Within r2SCAN meta-GGA, orthorhombic CaCSbF (Immm) is found to have a cell volume per atom of 20 Å3/atom. Within r2SCAN+rVV10, tetragonal Ga2SrSe4 (I422) is found to have a formation energy of -1.2 eV/atom. tetragonal FeF3 (I4_1/amd) was studied in r2SCAN+U, where its modulus of rigidity (G) equals 40 GPa and its Young's modulus E equals 106 GPa. NdCo3Ga2 (Cmmm) was studied in r2SCAN meta-GGA, where its bulk modulus K equals 110 GPa. Within r2SCAN meta-GGA, orthorhombic Mo2Hf4La (Immm) is found to have a cell volume per atom of 23 Å3/atom. monoclinic Br2O5 (P2_1/c) was studied in r2SCAN+rVV10, where its ρ equals 3.62 g cm⁻³, its energy above the lowest-energy combination of other phases equals 367 meV per atom and its cohesive energy (E_coh) equals 2.14 eV/atom. Within r2SCAN+rVV10, monoclinic MgSc2GeP4 (Pm) is found to have a ρ of 3.21 g cm⁻³, an energy above the lowest-energy combination of other phases of 63 meV per atom, a cohesive energy (E_coh) of 4.55 eV/atom and a density of states at the Fermi level of 0.06 per eV per atom. Within HSE06 hybrid DFT, Ge2SiO6 (Ibam) is found to have a theoretical VBM–CBM gap of 5.9 eV. Within r2SCAN+rVV10, triclinic TaAl2ZnS6 (P1) is found to have a largest atomic magnetic moment of 0.10 Bohr magnetons, a spontaneous magnetization of 0.00 T, an absolute value of the spin polarization at E_F of 47 % and an energy of the lowest non-ferromagnetic order relative to the ferromagnetic state of 6 meV per magnetic atom. Within r2SCAN+rVV10, triclinic CrPt3CuS5 (P1) is found to have a formation energy of -0.6 eV/atom. Hf2PNSe (P-3m1) was studied in r2SCAN+rVV10, where its formation energy equals -1.6 eV/atom. Within r2SCAN meta-GGA, trigonal AlScMnYO6 (P31m) is found to have an energy gain ΔE of the lowest spin order identified, collinear or noncollinear, vs. the candidate's own order of 9.9 meV per magnetic atom, an energy gain of noncollinear order at fixed geometry of 10.2 meV per magnetic atom, an angle between the nearest non-collinear spins of 120 °, a noncollinear (NCL) energy gain ΔE vs. the lowest collinear (CL) state of 9.9 meV per magnetic atom, an E(lowest coplanar or collinear) − E(noncoplanar) of 0.0 meV per magnetic atom and an energy of the FM state above the lowest magnetic order (collinear or noncollinear) of 101 meV per magnetic atom.